DFT-r2SCAN run on Ca2Cu3Ga (space group P63/mmc), neutral Ga vacancy, 36-atom cell finished: mean outward shift of the defect site's first shell of neighbours = 0.069 Å, largest shift of a host atom = 0.088 Å
DFT (LDA) run on Ni₃Ge₂ (space group R3̄m), (0001) surface, d_slab = 18.3 Å finished: calculated band gap = 0.0 eV
DFT-PBEsol run on Zn₂HgMgTe₄ (space group Fmm2) finished: volume = 31 Å³/atom
PBEsol+DMFT run on FeCu₂SiSe₄ (space group Fmm2) finished: largest lasting moment of a d shell in the paramagnet = 3.771 μB, largest instantaneous moment of a d shell = 3.816 μB
TASK run on CuNiZr₄ (space group I422) finished: density of states within about 0.4 eV of the Fermi level = 0.983 states/eV per atom
MACE-MPA-0 (machine-learned potential) run on Sn₆GeO₈ (space group P6₃mc), neutral vacancy on the O sublattice (VO) (site 3 of 4), 30-atom cell, chemical potentials of the pure elements finished: formation energy = 3.9 eV
PBEsol+D3(BJ) run on Mg₂GeSiO₆ (space group P2₁/c), (010) surface, d_slab = 10.1 Å finished: ionization energy = 6.2 eV
DFT-r2SCAN run on AlAg₃La (space group I4mm), (100) surface, d_slab = 6.4 Å finished: work function = 3.4 eV